Simulation summary

formula & system & theory & remark & E$_{seg}$ relative to the same defect in bulk NiAl (negative = bound) [eV] \\
\hline
diffusion of the Al self-interstitial along the coincidence interface of NiAl(110) with O-terminated α-quartz SiO2(0001) & matched at 15:8 surface cells, rotated by 30°, SiO2 strained by 2.9% and 0.8% & RPBE & the same calculation in r2SCAN missed its lab check; an idealized interface; the defect's lowest form includes an antisite, and might come apart & -5.78 \\
diffusion of the interstitial H along the coincidence interface of NiAl(110) with Ta-terminated WC-type TaN(0001) & lattices matched 13:20 by surface cells, in-plane rotation 16.1°, TaN lattice strained to fit by 1.5% and -0.6% & r²SCAN & this method missed its lab check; an idealized interface & -0.89 \\